First-principles data

## amorphous indium gallium zinc oxide with an atomic ratio of In:Ga:Zn = 3:2:1, O atom (bonded to 2 In and 1 Ga at 1.87 to 2.21 Å), defect-free, quenched sample 2
LAK on r2SCAN geometries results
remark: such values missed their lab check; a learned potential made the glass
C_Q (e²qQ/h) of ¹⁷O: 3.62 MHz

## amorphous InGaZnO4, Zn atom (bonded to 4 O; 3.34 Å from the defect) at an O vacancy holding one H (charge -1; as H on metal; the missing O was bonded to 1 In, 2 Ga and 1 Zn; nearest metals Ga at 2.0 Å, Zn at 2.0 Å, Ga at 2.2 Å, In at 2.4 Å and Zn at 3.3 Å)
DFT-r2SCAN results
remark: not checked against measurements; a learned potential made the glass; it may ionize in a larger cell; metals trap two of the electrons, and in HSE06 such forms are almost never as stable as charge +1; without the cell's charged background, about 0.2 eV higher per unit of positive charge; with the core hole its sign may differ
Zn 1s binding energy shift in the initial-state approximation, relative to the Zn mean in the pristine film: 0.37 eV
Zn 1s binding energy shift in the initial-state approximation, relative to the same atom without the defect: 0.26 eV

## the reaction Al(CH3CH(CH2)CH3)3Br* → Al(CH3CH(CH2)CH3)3* + Br* on Al-terminated Al3Ta(110)
RPBE//rev-vdW-DF2 results
forward activation barrier from the adsorbed reactant: 0.33 eV

## homogeneous gas-phase protolytic reaction between GeH4 and HI producing GeH3I and H2
CCSD(T)//ωB97X-D3(BJ) results
298 K reaction enthalpy: -61.0 kJ/mol

## isolated Ar⁰–Lu⁰ atom pair, lowest electronic state found, classical scattering by the repulsive part of the potential, by centre-of-mass energy
scalar-relativistic ωB97M-V results
remark: not checked against measurements
momentum-transfer cross section at 100 eV: 4.35 Å²
momentum-transfer cross section at 300 eV: 2.59 Å²
momentum-transfer cross section at 1000 eV: 1.36 Å²
momentum-transfer cross section at 3000 eV: 0.706 Å²

## the aqueous cleavage of the Si-N bond of Si(NH2)F2-NH2 (a cluster model of silicon nitride) by acid hydrolysis with H3O⁺, 3 further explicit waters, etchant at 1 mol/L, an alternative to the lowest path found, associative path
r2SCAN-D4/SMD//B3LYP-D4 results
remark: this method missed its lab check; rough, as a constrained structure stands in for a saddle; ωB97M-V's Si-N barriers are far below those from measured etch rates
ΔG‡ at 25 °C (maximum rise in G from the reactants or any prior minimum): 70.8 kJ/mol

## solid Sn(S2CNEt2)2(Me)2, molecular crystal, space group C2/c, 6 formula units per primitive cell
rev-vdW-DF2 results
remark: this method missed its lab check on differences between like compounds
Δ_subE_ZPE: -3.0 kJ/mol

## gaseous TiCl(OMe)3, name: chlorotrimethoxotitanium
ωB97M-V//ωB97X-D3(BJ) results
weight of Ti-centered 3d orbitals in the relaxed anion's excess-electron orbital: 79 %
weight of O-centered 2p orbitals in the relaxed anion's excess-electron orbital: 5 %
weight of Cl-centered 3p orbitals in the relaxed anion's excess-electron orbital: 5 %
contribution from outside the free atoms' occupied shells to the extra electron's orbital in the optimised anion: 9 %
r_rms of the extra electron's orbital in the relaxed anion: 1.2 angstrom